crystal & space group & case & theory & remark & E_form [eV] \\
\hline
Ca2Zn7Ga & No. 115 & Ga_{i}^0 center, 30-atom supercell, referenced to the pure elements & PET-MAD-S 1.6 (machine-learned potential) & - & 1.22 \\
BaGaAl & No. 129 & V_{Ga}^0 center, 24-atom supercell, referenced to the pure elements & HSE06 & doubtful: it includes the strain energy of another functional's geometry & 2.14 \\
Rb2CdSnTe4 & I-42m & neutral Cd vacancy, 32-atom cell, from the pure elements & SevenNet-0 (machine-learned potential) & - & 1.49 \\
SnGe14C & No. 156 & C_{i}^0 center, 48-atom supercell, referenced to the pure elements & HSE06 & doubtful: it includes the strain energy of another functional's geometry & -0.23 \\
LiCu3TiTe4 & No. 215 & V_{Te}^0 center, 36-atom supercell, referenced to the pure elements & LDA & doubtful: it includes the strain energy of another functional's geometry & 3.88 \\
cadmium selenide (CdSe) & No. 160 & V_{Cd}^0 center (site 1 of 3), Cd-rich case, periodic cell with 42 atoms & PBEsol & - & 3.28 \\
Fe2Pt & No. 62 & Pt_{Fe}^0 center (site 2 of 2), Pt-rich case, periodic cell with 24 atoms & PBEsol & - & -0.52 \\
quadruple perovskite Fe4Cu3CdO12 & - & V_{O}^0 center, 40-atom supercell, referenced to the pure elements & r²SCAN+rVV10 & doubtful: it includes the strain energy of another functional's geometry & 2.09 \\
TiV2Si6 & C222 & neutral Si vacancy (next to 5 Si, 3 Ti and 2 V), 36-atom cell, from the pure elements & PET-MAD-S 1.6 (machine-learned potential) & - & 2.04 \\
Mg3Y & No. 221 & Y_{Mg}^0 center, Y-rich case, periodic cell with 32 atoms & vdW-DF3-opt2 & doubtful: it includes the strain energy of another functional's geometry & 0.19 \\
TiMnO4 & No. 14 & Ti_{Mn}^0 center, 36-atom supercell, referenced to the pure elements & PBEsol & - & -4.06 \\
AuCuInSn3 & P3m1 & neutral Au vacancy (next to 1 Au, 1 In and 6 Sn), 36-atom cell, from the pure elements & SevenNet-l3i5 (machine-learned potential) & - & 0.56 \\